DFT results

compound  system  method  remark  Bader effective charge of Nb, positive for electron loss [e]  atomic volume of Nb from Bader analysis [Å³]  Nb magmom [μ_B]  nearest-neighbour distance from Nb [Å]
Nb substituted at the Ta position in non-crystalline TaN  mean over sites  r2SCAN  a learned potential made the glass  1.58  12.3  0.0  2.08